Computed values

r2SCAN run on (203)-oriented RuPt₅ surface (space group P4/mmm) finished: γ_surf = 2.05 J m-2
r2SCAN run on MgCu5Cd4 (space group P4/m), (100) surface finished: γ_surf = 1.05 J m-2
r2SCAN+rVV10 run on InAl3As4 (space group P-43m), (331) surface (remark: may be polar) finished: γ_surf = 1.08 J m-2
r2SCAN+rVV10 run on (001)-oriented Na₂AgSb₂ surface (space group C2/m) finished: γ_surf = 0.48 J m-2
r2SCAN+D4 run on (001)-oriented AsTeSe₄ surface (space group C2/m) finished: γ_surf = 0.20 J m-2
r2SCAN run on (100)-oriented Sn₄WO₁₁ surface (space group P-1) finished: γ_surf = 0.74 J m-2
r2SCAN run on (001)-oriented CuAl2-type Ta₂Ni surface (space group I4/mcm), spin polarization neglected finished: γ_surf = 2.95 J m-2
r2SCAN run on InSCl (space group Pbca), (104) surface finished: γ_surf = 0.11 J m-2
r2SCAN run on (010)-oriented olivine-type Ca₂GeO₄ surface finished: γ_surf = 1.13 J m-2
r2SCAN run on LuMgAu2Sn2 (space group P-4m2), (100) surface finished: γ_surf = 1.11 J m-2
r2SCAN+rVV10 run on (010)-oriented InGeTe₂ surface (space group P2₁/c) finished: γ_surf = 0.21 J m-2
r2SCAN run on MgPdSn (space group R-3m), (01-18) surface finished: γ_surf = 0.97 J m-2
r2SCAN run on (110)-oriented PbGdFeTiO₆ surface (space group P2₁) finished: γ_surf = 1.01 J m-2
r2SCAN run on (211)-oriented Rb₄ZnGa₁₂Sb₄P₆ surface (space group I-43m) (remark: may be polar) finished: γ_surf = 0.68 J m-2
r2SCAN run on (001)-oriented DyCo₂B₂ surface (space group I4/mmm), spin polarization neglected finished: γ_surf = 2.05 J m-2
r2SCAN+rVV10 run on NF3 (space group P63mc), (10-13) surface finished: γ_surf = 0.09 J m-2
r2SCAN run on (100)-oriented Sr₂Ir₃O₈ surface (space group C2/m) finished: γ_surf = 0.86 J m-2
r2SCAN+rVV10 run on (001)-oriented SiP₄SeCl₂ surface (space group P-1) finished: γ_surf = 0.09 J m-2
r2SCAN+rVV10 run on (331)-oriented ordered Mg₀.₁₂₅Zn₀.₈₇₅Te surface (space group F-43m) finished: γ_surf = 0.55 J m-2
r2SCAN+rVV10 run on (10-12)-oriented K₃LiCuSiAs₃ surface (space group P-6) finished: γ_surf = 0.61 J m-2
r2SCAN+rVV10 run on (10-11)-oriented NOF₃ surface (space group R3m) finished: γ_surf = 0.06 J m-2
r2SCAN run on RbBaSb (space group P63/mmc), (10-10) surface finished: γ_surf = 0.36 J m-2
r2SCAN+rVV10 run on (11-3)-oriented TlNbI₃Br₂Cl surface (space group Cc) (remark: may be polar) finished: γ_surf = 0.20 J m-2
r2SCAN run on (012)-oriented K₂ZnSiS₄ surface (space group Fddd) finished: γ_surf = 0.16 J m-2
r2SCAN+rVV10 run on (001)-oriented TiTaS₄ surface (space group P2/m) finished: γ_surf = 0.19 J m-2
r2SCAN run on (210)-oriented Ga₂Al₅P₅S₃ surface (space group Pmc2₁) (remark: perhaps lowered by a distortion) finished: γ_surf = 0.67 J m-2
r2SCAN run on (331)-oriented ScCo₄Cd surface (space group F-43m) finished: γ_surf = 1.97 J m-2
r2SCAN run on (13-3)-oriented Nd₃MoCr₂B₁₂ surface (space group C2/m) finished: γ_surf = 2.22 J m-2
r2SCAN run on (100)-oriented Cs₃Al₃OSe₄S surface (space group P-1) finished: γ_surf = 0.10 J m-2
r2SCAN run on (010)-oriented La₃VO₇ surface (space group Cm) finished: γ_surf = 1.15 J m-2
r2SCAN+rVV10 run on (312)-oriented Zr₅Pb₂Te surface (space group Cmcm) finished: γ_surf = 1.44 J m-2
r2SCAN run on (112)-oriented TaW₂B surface (space group Pmmn) finished: γ_surf = 3.56 J m-2